First-principles data

## Pd4Ge (space group P-1), (1-11) face
r2SCAN results
remark: on (1−11), with the saddle 0.63 eV below the gas
ΔE‡_diss from H2S(g) (r²SCAN): 0.00 eV

## Pd2CdIn2 (space group P-3m1), (0001) face
r2SCAN results
remark: on (0001), with the saddle 0.04 eV below the gas
ΔE‡_diss from H2S(g) (r²SCAN): 0.00 eV